h-boron nitride (space group P6$_3$/mmc), tungsten atom occupying a boron lattice site by DD-RSH-CAM (remark: spin-orbit coupling matters here, and is left out; less sure for a partly filled d or f shell) -> transition level above valence band (+2/+1) 1.46 eV, transition level below conduction band (+2/+1) 5.27 eV, transition level above valence band (+1/0) 3.90 eV, transition level below conduction band (+1/0) 2.83 eV, transition level above valence band (0/-1) 4.60 eV, transition level below conduction band (0/-1) 2.13 eV
IGZO (space group P2/m), lithium atom occupying a zinc lattice site, with its cations ordered, in its lowest form at each charge by HSE06 (remark: not checked against measurements) -> transition level above valence band (+1/0) 0.23 eV, pressure coefficient of the transition level's height above the valence band (+1/0) -20 meV/GPa, pressure coefficient of the transition level's depth below the conduction band (+1/0) 43 meV/GPa
tetragonal rutile tin dioxide, arsenic in an interstitial position by DD-RSH-CAM + a hydrogenic model with r²SCAN's band mass (remark: a lower state may be missing; the host's gap may be too wide; this method missed its lab check) -> transition level above valence band (+3/+2) 3.92 eV, transition level below conduction band (+3/+2) 0.22 eV, transition level above valence band (+2/+1) 4.04 eV, transition level below conduction band (+2/+1) 0.10 eV, transition level above valence band (+1/0) 4.12 eV, transition level below conduction band (+1/0) 0.03 eV
HZO (space group Cmmm), arsenic atom occupying a hafnium lattice site by G0W0@r²SCAN + r²SCAN relaxation energies (remark: the host's gap may be too narrow; not converged with the cell's size; not checked against measurements) -> transition level above valence band (+1/-1) 2.84 eV
wurtzite AlN (space group P63mc), Au on Al's site, in its lowest form at each charge by HSE06 (remark: not checked against measurements) -> transition level above valence band (-1/-2) 2.75 eV, pressure coefficient of the transition level's height above the valence band (-1/-2) 9 meV/GPa, pressure coefficient of the transition level's depth below the conduction band (-1/-2) 34 meV/GPa
β-Si3N4 (space group P63/m), As on Si's site, net spin 1 μB at charge 0 and 0 μB at charge -1, in a metastable form at charge 0 by HSE06 (remark: it has rearranged away from the named sites; one charge is never the lowest (negative U)) -> transition level above valence band (0/-1) 1.72 eV, transition level below conduction band (0/-1) 4.05 eV
silicon, gallium–gallium complex (Ga$_{Si}$–Ga$_{Si}$), in its lowest form at each charge by HSE06 -> transition level above valence band (0/-1) 0.55 eV, pressure coefficient of the transition level's height above the valence band (0/-1) -15 meV/GPa, pressure coefficient of the transition level's depth below the conduction band (0/-1) -2 meV/GPa
monoclinic HfO2 (space group P21/c), Sr on Hf's site, net spin 1 μB at charge -1 and 0 μB at charge -2 by HISS (remark: one charge is never the lowest (negative U); this method missed its lab check) -> transition level above valence band (-1/-2) 1.57 eV, transition level below conduction band (-1/-2) 5.00 eV